Computed values

Crystal, Symmetry, System, Theory, Remark, Defect formation enthalpy ΔHf [eV]
intermetallic OsRuAl4, C2/m, "neutral ruthenium-on-osmium antisite defect, 36-atom host supercell, chemical potentials taken from the elemental phases", PET-MAD-S 1.6 (machine-learned potential), -, -0.43
SnGe3Si8, P3m1, "neutral interstitial lithium atom, 36-atom host supercell, chemical potentials taken from the elemental phases", PBE, -, 0.33
HfZrO4, P-4m2, "neutral Hf vacancy, 24-atom cell, from the pure elements", PBE, doubtful: it includes the strain energy of another functional's geometry, 15.99
intermetallic Ti2TaNi2Al11, P4mm, "neutral nickel vacancy (next to 12 Al), 32-atom host supercell, chemical potentials taken from the elemental phases", PBE, -, 2.29
KZnLaH6 (potassium zinc lanthanum hydride), P3m1, "neutral lanthanum vacancy, 54-atom host supercell, chemical potentials taken from the elemental phases", PET-MAD-S 1.6 (machine-learned potential), -, 5.10
δ-SnAu, P63/mmc, "neutral tin-on-gold antisite defect, 32-atom supercell, Sn-rich conditions", PET-OMat-S (machine-learned potential), -, 0.63
CsOs2O6 (cesium osmium oxide), I41/amd, "neutral osmium interstitial, 36-atom host supercell, chemical potentials taken from the elemental phases", PBE, doubtful: it includes the strain energy of another functional's geometry, 4.26
CuAu-ordered AlGaN2, P-4m2, "neutral interstitial hydrogen atom, 32-atom host supercell, chemical potentials taken from the elemental phases", PBEsol, -, 3.02
WSTe, P-6m2, "neutral W vacancy (next to 6 Te), under -1.2% of biaxial strain in the (0001) plane, 24-atom cell, from the pure elements", PBE+D3(BJ), doubtful, 2.09
MoSiC2, P63mc, "neutral carbon interstitial, 32-atom host supercell, chemical potentials taken from the elemental phases", MACE-MPA-0 (machine-learned potential), -, 2.28
Hf2S3Se, P3m1, "neutral sulfur-on-selenium antisite defect, 24-atom host supercell, chemical potentials taken from the elemental phases", PBE, doubtful: it includes the strain energy of another functional's geometry, -0.45
RbCsGe2Br6, Pm, "neutral germanium interstitial, 30-atom host supercell, chemical potentials taken from the elemental phases", MACE-MPA-0 (machine-learned potential), -, 1.34
TiRuO4 (titanium ruthenium oxide), P-421m, "neutral titanium vacancy, 24-atom host supercell, chemical potentials taken from the elemental phases", SevenNet-0 (machine-learned potential), -, 8.93
cristobalite-type BPO4, I-4, "neutral B vacancy, 30-atom cell, from the pure elements", SevenNet-0+D3(BJ) (machine-learned potential), -, 10.88
Zn3CdS2Se2, P3m1, "neutral cadmium vacancy, 32-atom host supercell, chemical potentials taken from the elemental phases", PBE+D3(BJ), doubtful: it includes the strain energy of another functional's geometry, 3.61
SrCuSb, P63/mmc, "neutral Sb vacancy, 24-atom cell, from the pure elements", PBEsol, -, 3.58
ScBC, P63/mmc, "neutral boron vacancy, 24-atom host supercell, chemical potentials taken from the elemental phases", r2SCAN, -, 2.27
Sb2SeTe2, P1, "neutral antimony vacancy (site 6 of 6), 30-atom host supercell, chemical potentials taken from the elemental phases", r2SCAN+rVV10, doubtful: it includes the strain energy of another functional's geometry, 1.04
NbW2MoS8, P3m1, "neutral S vacancy (site 7 of 8), 36-atom cell, from the pure elements", vdW-DF-cx, doubtful: it includes the strain energy of another functional's geometry, 3.57
SiGe5N8, I-4, "neutral Ge vacancy (site 1 of 2), 28-atom cell, from the pure elements", PBE+D3, doubtful: it includes the strain energy of another functional's geometry, 7.07
SnGeO4, Cmmm, "neutral oxygen vacancy (next to 1 Ge and 2 Sn), 24-atom host supercell, chemical potentials taken from the elemental phases", PBE+D3(BJ), doubtful: it includes the strain energy of another functional's geometry, 3.40
titanium disulfide, -, "neutral titanium vacancy in a sheet, 48-atom supercell, Ti-rich conditions", r2SCAN, doubtful: it includes the strain energy of another functional's geometry, 8.16
Li4RhH4 (lithium rhodium hydride), I4/m, "neutral hydrogen vacancy, 36-atom host supercell, chemical potentials taken from the elemental phases", AM05, doubtful: it includes the strain energy of another functional's geometry, 0.97
InGaAl2O6 (indium gallium aluminum oxide), R3, "neutral aluminum vacancy (site 1 of 2), 40-atom host supercell, chemical potentials taken from the elemental phases", PBE, -, 11.78